crystal & space group & case & method & remark & surface energy γ [J/m²] \\
\hline
Sc3SnN & Pm-3m & (110) surface & r2SCAN & - & 1.5 \\
KTP-type RbSnO$_5$As (100) & - & - & r2SCAN & may be polar & 1.0 \\
orthorhombic intermetallic SrIrGa$_3$ (221) & Cmcm, no. 63 & - & r2SCAN & - & 1.0 \\
ZnGa2S4 & P-42m & (101) surface & r2SCAN+rVV10 & - & 0.8 \\
tetragonal intermetallic SrRhBi$_2$ (101) & P4/nmm, no. 129 & - & r2SCAN+rVV10 & - & 0.6 \\
monoclinic zirconium copper silicide (Zr$_2$CuSi$_2$) & C2/m, no. 12 & (101) surface plane & r2SCAN & - & 2.0 \\
cubic niobium-tin (310) & - & - & r2SCAN+rVV10 & - & 2.4 \\
tetragonal magnesium mercury zinc sulfide (MgHgZn$_2$S$_4$) & I$\bar{4}$2m, no. 121 & (110) surface plane & r2SCAN & - & 0.5 \\